Task: estimate the r2SCAN+U result for Mg$_{4}$NiMn$_{3}$O$_{8}$ (space group C222).
Answer: volume 10 Å³/atom

Q: What does DFT (r2SCAN) give for Sr$_{3}$AlWN$_{5}$ (space group C2/m)?
A: The computed least direct gap is 2.86 eV.

Q: What does linear response in r2SCAN give for spinel NiCo$_{2}$S$_{4}$?
A: The electron-phonon coupling λ in r2SCAN is 0.34.

Q: What does r2SCAN+rVV10 give for AgAuRu$_{2}$Se$_{5}$ (space group Pc)?
A: The magnetic moment is 0.0 μB/atom.

Task: estimate the r2SCAN+DMFT at 600 K with a fixed double counting result for Cr3AlC2 (space group P63/mmc) (double counting: fixed, bands: r2scan, kelvin: 600).
Answer: magnetic ions' share of the states at the poorer edge of the gap by DMFT, taken as 0 if there is no gap or a wide band sets it 0.00 %

Q: What does band alignment (HSE06, as a correction to r2SCAN) give for a (001)-oriented Ta$_{3}$N$_{3}$SeS$_{2}$ surface (space group Pmmn) (atoms: as cut, against: water)?
A: The margin for making hydrogen at pH 7 by HSE06 is -1.54 eV, the margin for making oxygen at pH 7 by HSE06 is 1.74 eV and the limiting margin for splitting neutral water by HSE06 is -1.54 eV.

Q: What does r2SCAN+rVV10 give for BiPtS$_{3}$ (space group P$\bar{1}$)?
A: The density is 6.98 g/cm³, the energy above competing phases is 90 meV/atom, the cohesive energy is 3.95 eV/atom and the states at Fermi level is 0.17 per eV per atom.

Q: What does DFT (r2SCAN) give for Heusler ScAu$_{2}$Al?
A: The bulk modulus is 129 GPa.

Q: What does r2SCAN+rVV10 give for TcClF$_{3}$ (space group P$\bar{1}$)?
A: The density is 3.61 g/cm³ and the cohesive energy is 4.11 eV/atom.

Task: estimate the r2SCAN+rVV10 result for HfSnWSe$_{6}$ (space group P$\bar{3}$1m).
Answer: volume 25 Å³/atom

Q: What does r2SCAN+rVV10 give for CuHgSbSe$_{3}$ (space group Cc)?
A: The magnetic moment is 0.0 μB/atom.

Q: What does DFT (r2SCAN) give for CoAlB$_{3}$O$_{7}$(OH) (space group P$\bar{4}$3m)?
A: The shear modulus is 170 GPa and the Young's modulus is 417 GPa.